[DFT-r2SCAN] Fe2Al, thin film exposing the (0001) face, ~10 Å thick ({111} of the parent cubic lattice), outermost Fe replaced by Cr: calculated energy band gap = 0.00 eV
[DFT-HSE06] Ta8Au(001) surface (space group I4/mmm, tetragonal), slab thickness = 6.8 Å: calculated energy band gap = 0.00 eV
[DFT-HSE06] AgAl3(110) surface (space group P4/nmm, tetragonal), slab thickness = 4.1 Å: calculated energy band gap = 0.00 eV
[r2SCANh] KRbNaIrBr6 (space group Cm, monoclinic): calculated energy band gap = 2.91 eV